r2SCAN+rVV10 with HSE06 band edges gives 1L-HgI<sub>2</sub>/1L-antimonene (remark: this method failed a lab check: barrier for holes) a barrier height for holes going from antimonene to HgI<sub>2</sub> of 1.47 eV.
HSE06 + spin-orbit coupling predicts that the junction between InAsP (37.5% P) and InP grown on InP(001) has a barrier height for electrons going from InAs<sub>0.625</sub>P<sub>0.375</sub> to InP of 0.294 eV, a barrier height for holes going from InAs<sub>0.625</sub>P<sub>0.375</sub> to InP of 0.394 eV, a calculated energy gap of InAs<sub>0.625</sub>P<sub>0.375</sub> of 0.697 eV and a calculated energy gap of InP of 1.38 eV.
r2SCAN+rVV10 predicts that 1L-PbI<sub>2</sub>/1L-BiOBr has a binding energy per unit area of 9.21 meV/Å^2, an interlayer distance d of 3.60 Å and an interfacial dipole of 0.00164 eV.
r2SCAN+rVV10 with HSE06 band edges predicts that AlInP<sub>2</sub>(100) [P-4m2] [zincblende (110)] covered by SrTa<sub>2</sub>O<sub>6</sub>(100) [Pnma] has a barrier height for holes going from SrTa<sub>2</sub>O<sub>6</sub> to AlInP<sub>2</sub> of -4.28 eV and a barrier height for electrons going from AlInP<sub>2</sub> to SrTa<sub>2</sub>O<sub>6</sub> of -1.66 eV.